Simulation summary

tetragonal Sc₃PdPt₂ (P4/mmm) / DFT-r2SCAN / reflectance (λ = 450 nm): 16 % / reflectance (λ = 550 nm): 52 % / reflectance (λ = 633 nm): 60 % / reflectance (λ = 650 nm): 63 %
rhombohedral Y₂Co₇ (R-3m) / DFT-r2SCAN / density ρ: 7.57 g/cm3